First-principles data

DFT-r2SCAN predicts that Ba2Au4ZnIn3 [#115] has a perceptual lightness L* of 85, an a* (CIELAB colour) of 1, a CIELAB b* of 1 and a C* of 1.
DFT-r2SCAN predicts that Ba3SrPt3 [#148] has an average atomic basin volume of barium from Bader analysis of 32.3 Å^3, an average atomic basin volume of strontium from Bader analysis of 20.9 Å^3 and an average atomic basin volume of platinum from Bader analysis of 40.2 Å^3.
DFT-r2SCAN predicts that Ni5Pt [Amm2] has a plasma energy of 5.63 eV, a √⟨v_F²⟩ of 3.40 ×10⁵ m/s, an electrical resistivity times electron MFP of 7.33 ×10⁻¹⁶ Ω m², a minimum plasma frequency of 5.08 eV, a highest plasma frequency ωp in any direction of 6.32 eV and an electrical resistivity times electron mean free path (ρ·λ) for transport along the best axis of 5.48 ×10⁻¹⁶ Ω m².
DFT-r2SCAN predicts that Sc4SnGeC2 [#187] has a real part of the dielectric constant at a wavelength of 633 nm of -2.7 and an ε2 at 633 nm of 19.
DFT-r2SCAN predicts that CrRhIr2 [#40] has an average atomic basin volume of chromium from Bader analysis of 8.9 Å^3, an average atomic basin volume of rhodium from Bader analysis of 14.0 Å^3 and an average atomic basin volume of iridium from Bader analysis of 15.8 Å^3.
DFT-r2SCAN gives Ti2V3Ru [P63/mmc] a 3d orbital population per Ti atom (occupied states) of 2.8, a barycentre of the filled part of the Ti 3d band referenced to the Fermi energy of -1.20 eV, a 3d orbital population per V atom (occupied states) of 4.0, a barycentre of the filled part of the V 3d band referenced to the Fermi energy of -1.52 eV, a 4d orbital population per Ru atom (occupied states) of 7.4 and a barycentre of the filled part of the Ru 4d band referenced to the Fermi energy of -3.12 eV.
DFT-r2SCAN gives Y3Sc2S7 [Cm] a R(450 nm) of 23 %, a R(550 nm) of 18 %, a R(633 nm) of 15 % and a R(650 nm) of 14 %.
DFT-r2SCAN predicts that Ca2RhRuO6 [#14] has an elastic constant C44 of 87.6 GPa, an elastic constant C55 of 64.0 GPa, an elastic constant C66 of 113 GPa, an elastic constant C15 of -2.0 GPa, an elastic constant C25 of -6.2 GPa and an elastic constant C35 of 15.0 GPa.
DFT-r2SCAN gives SrAuIn4 [#63] a ρλ figure of merit along the worst transport axis of 23.5 ×10⁻¹⁶ Ω m².
DFT-r2SCAN predicts that LaNi3CuAl [#187] has a g(EF) of 0.45 per eV per atom.
r²SCAN+U+rVV10 gives Li2SrMnCl8 [#2] an electron band mass of 13.00 m₀.
r²SCAN+rVV10 predicts that BaSrCuS3 [#63] has a plasma energy of 1.40 eV, a √⟨v_F²⟩ of 1.80 ×10⁵ m/s, an electrical resistivity times electron MFP of 46.9 ×10⁻¹⁶ Ω m², a minimum plasma frequency of 0.45 eV, a highest plasma frequency ωp in any direction of 2.21 eV and an electrical resistivity times electron mean free path (ρ·λ) for transport along the best axis of 19.4 ×10⁻¹⁶ Ω m².
DFT-r2SCAN predicts that Mg2Pt5Si3 [#36] has a plasma energy of 3.22 eV, a √⟨v_F²⟩ of 4.75 ×10⁵ m/s, an electrical resistivity times electron MFP of 24.1 ×10⁻¹⁶ Ω m², a minimum plasma frequency of 2.29 eV, a highest plasma frequency ωp in any direction of 3.70 eV and an electrical resistivity times electron mean free path (ρ·λ) for transport along the best axis of 18.8 ×10⁻¹⁶ Ω m².
DFT-r2SCAN gives RhPd3Ge2 [#26] a volume of 15 A^3/atom.
DFT-r2SCAN gives Fe2AuO [#46] a g(EF) of 0.34 per eV per atom.
r²SCAN+rVV10 gives Y4AsTeSe2 [#10] an electric field gradient Vzz at As of -0.59 ×10²¹ V/m², an EFG asymmetry (As) of 0.41, an absolute value of eQV_zz/h at the arsenic nucleus of 4.46 MHz, a frequency of the uppermost As NQR line of 2.29 MHz, an electric field gradient Vzz at Te of 2.44 ×10²¹ V/m² and an EFG asymmetry (Te) of 0.09.
r²SCAN+U shifted to the HSE06 gap predicts that SrMn3(AsO4)3 [#74] has a computed E_onset − Eg of 0.01 eV, an E_onset (direct absorption, α = 10/μm) of 2.12 eV and a limiting efficiency of a 0.5-micrometre-thick solar cell based on the direct absorption spectrum of 27.3 %.
DFT-r2SCAN predicts that Sr2PtGa3 [#187] has a total DOS at the Fermi energy calculated with SOC of 0.61 per eV per atom.
DFT-r2SCAN gives Ce3Ni2B2N3 [#139] a volume-normalised absorption cross-section of a small spherical particle in water over 400–700 nm of 19 μm²/μm³ and a volume-normalised absorption cross-section of a small spherical particle in water over 700–1350 nm of 8.7 μm²/μm³.
DFT-r2SCAN predicts that Fe2Ni2Pd3 [#12] has an electric field gradient Vzz at Fe of -1.06 ×10²¹ V/m², an EFG asymmetry (Fe) of 0.48, an electric field gradient Vzz at Ni of -2.45 ×10²¹ V/m², an EFG asymmetry (Ni) of 0.23, an absolute value of eQV_zz/h at the nickel nucleus of 9.58 MHz and a frequency of the uppermost Ni NQR line of 4.83 MHz.
r²SCAN+U+rVV10 predicts that TlCaFeCl5 [C2/c] has a volume of 29 A^3/atom.
DFT-r2SCAN predicts that AgAuF [P3m1] has a 4d orbital population per Ag atom (occupied states) of 9.8, a barycentre of the filled part of the Ag 4d band referenced to the Fermi energy of -3.49 eV, a 5d orbital population per Au atom (occupied states) of 9.8, a barycentre of the filled part of the Au 5d band referenced to the Fermi energy of -3.32 eV, a 2p orbital population per F atom (occupied states) of 5.7 and a barycentre of the filled part of the F 2p band referenced to the Fermi energy of -4.24 eV.
DFT-r2SCAN predicts that KScO2 [#194] has an electron band mass of 0.91 m₀.
r²SCAN+rVV10 predicts that C16H26Cl2N4O4Pt [#2] has an E_coh (SOC) of 4.39 eV/atom.